Simulation summary

## AlGa2ScN4 (P3m1)
r2SCAN results
reciprocal of the direction-averaged inverse hole effective mass: 0.599 m_0

## NaCl-type MgSe
SCAN results
reciprocal of the direction-averaged inverse hole effective mass: 0.399 m_0